{"compound": "TiCoAl5", "space_group": "P4/mmm", "method": "mBEEF", "density of states within about 0.2 eV of the Fermi level [states/eV per atom]": 0.352}
{"compound": "InGa2Al2As5", "space_group": "Cm", "method": "DFT (r2SCAN)", "mean distance from the As site to its 4 nearest neighbours [Å]": 2.495}
{"compound": "Ru5Cu3", "space_group": "P-6m2", "method": "hybrid DFT (HSE06)", "density of states within about 0.2 eV of the Fermi level [states/eV per atom]": 0.540}
{"compound": "ZrSn2Se6", "space_group": "P-3m1", "method": "rVV10", "lowest optical phonon at the zone centre (negative if imaginary) [cm⁻¹]": 19.05}
{"compound": "W7Ag", "space_group": "C2/m", "method": "DFT (r2SCAN)", "density of states within about 0.2 eV of the Fermi level [states/eV per atom]": 0.443}
{"compound": "ZrRhPdAg", "space_group": "Pmmm", "method": "DFT (PBEsol)", "remark": "without LO-TO splitting", "top optical phonon [cm-1]": 214}
{"compound": "PdNi2Al", "space_group": "P4/mmm", "method": "HSE12", "remark": "doubtful: the cell isn't fully relaxed", "net moment [μB/atom]": 0.3}
{"compound": "Zr2TiMoN4", "space_group": "I4/mmm", "method": "hybrid DFT (HSE06)", "remark": "doubtful: it includes the strain energy of another functional's geometry", "energy of formation [eV/atom]": -1.4}
{"compound": "MgCdZnSe3", "space_group": "R3m", "system": "on the lattice of MgCdZnS3", "method": "evGW0@PBEsol", "theoretical smallest direct gap [eV]": 2.661}
{"compound": "Ca2Co3Pt", "space_group": "R-3m", "method": "WC", "theoretical band gap [eV]": 0.0}
{"compound": "CdPb2Sn2Te5", "space_group": "Imm2", "method": "DFT (r2SCAN)", "density [g/cm³]": 7.163, "mean distance to the nearest neighbour [Å]": 3.133, "lattice constant a [Å]": 4.507, "lattice constant b [Å]": 6.418, "lattice constant c [Å]": 22.48, "mean distance from the Cd site to its 6 nearest neighbours [Å]": 3.113}
{"compound": "InAl3N3As", "space_group": "P3m1", "method": "DFT (r2SCAN)", "volume [Å³/atom]": 14}
{"compound": "Pt3Ag5", "space_group": "R-3m", "method": "DFT (PBEsol)", "shear modulus (Hill average) [GPa]": 51.69, "Young's modulus (Hill average) [GPa]": 141.3, "elastic constant C11 [GPa]": 280.1, "elastic constant C12 [GPa]": 142.6, "elastic constant C13 [GPa]": 121.1, "elastic constant C33 [GPa]": 261.4}
{"compound": "CaTi2O4", "space_group": "Cmcm", "method": "PBEsol+DMFT", "largest lasting moment of a d shell in the paramagnet [μB]": 0.227, "largest instantaneous moment of a d shell [μB]": 1.336, "mass enhancement of the quasiparticles": 1.447}
{"compound": "SrAg2Ga", "space_group": "R-3m", "system": "-0.8% uniaxial strain along [1-100]", "method": "DFT (PBEsol)", "volume [Å³/atom]": 24}
{"compound": "TiRu4Pt", "space_group": "F-43m", "system": "in the TiCo4Pt lattice", "method": "DFT (r2SCAN)", "lowest optical phonon at the zone centre (negative if imaginary) [cm⁻¹]": -143.4}
{"compound": "Cu2GaAlOSe3", "space_group": "P1", "method": "SevenNet-0 (machine-learned potential)", "volume [Å³/atom]": 19}
{"compound": "MgCd3S2Se2", "space_group": "R3m", "system": "ε_biax = +1% in the (0001) plane", "method": "PET-OMat-S (machine-learned potential)", "volume [Å³/atom]": 22}
{"compound": "La2Cd4Zn2GaSn", "space_group": "C222", "method": "DFT (r2SCAN)", "theoretical band gap [eV]": 0.0}
{"compound": "MgHg3SeTe3", "space_group": "R3m", "system": "+1.6% biaxial strain in the (0001) plane", "method": "PET-OMat-S (machine-learned potential)", "energy relative to the unstrained cell [meV/atom]": 3.529, "mean in-plane stress, positive in tension [GPa]": 1.006}
{"compound": "VIr3", "space_group": "Pm-3m", "system": "+3% uniaxial strain along [001], other dimensions held", "method": "DFT (PBEsol)", "remark": "without LO-TO splitting", "top optical phonon [cm-1]": 177}
{"compound": "CoPt3Ni4", "space_group": "P4/mmm", "method": "hybrid DFT (HSE06)", "remark": "doubtful: it relaxed to a cell whose proportions differ from the given one's by over 8%", "volume [Å³/atom]": 13}
{"compound": "Li2Al", "space_group": "C2/m", "method": "DFT (PBEsol)", "density of states within about 0.2 eV of the Fermi level [states/eV per atom]": 0.307}
{"compound": "BaAgGa", "space_group": "P4/nmm", "method": "SOGGA", "density of states within about 0.2 eV of the Fermi level [states/eV per atom]": 0.785}
{"compound": "PtPd3", "space_group": "P-6m2", "system": "in the PtAu3 lattice", "method": "rSCAN", "density of states within about 0.2 eV of the Fermi level [states/eV per atom]": 2.398, "mean Fermi velocity [10⁵ m/s]": 2.251}
{"compound": "Au3Ag3Sn2", "space_group": "P-6m2", "system": "in the Ni3Ag3Sn2 lattice", "method": "AM05", "density of states within about 0.2 eV of the Fermi level [states/eV per atom]": 0.230}
{"compound": "ordered AlP0.8Sb0.2", "space_group": "I-4", "system": "ε_biax = -1.5% in the (001) plane", "method": "hybrid DFT (HSE06)", "theoretical band gap [eV]": 1.9}
{"compound": "CdSnN2", "space_group": "R-3m", "method": "r2SCAN+SOC", "volume [Å³/atom]": 13}
{"compound": "HfAl2", "space_group": "P6/mmm", "method": "LAK", "volume [Å³/atom]": 18}
{"compound": "Na2H2ClF3", "space_group": "Pm", "system": "(001) plane strained biaxially by +4.5%, remaining dimensions unchanged", "method": "DFT (PBEsol)", "remark": "without LO-TO splitting", "top optical phonon [cm-1]": 2164}
{"compound": "MgHg5ZnTe7", "space_group": "R3m", "method": "DFT (r2SCAN)", "density [g/cm³]": 6.878, "mean distance to the nearest neighbour [Å]": 2.793, "lattice constant a [Å]": 4.595, "mean distance from the Hg site to its 4 nearest neighbours [Å]": 2.834}
{"compound": "ordered Hf0.5Zr0.5O2", "space_group": "I-4m2", "system": "10 GPa", "method": "DD-r2SCANH", "theoretical band gap [eV]": 6.7}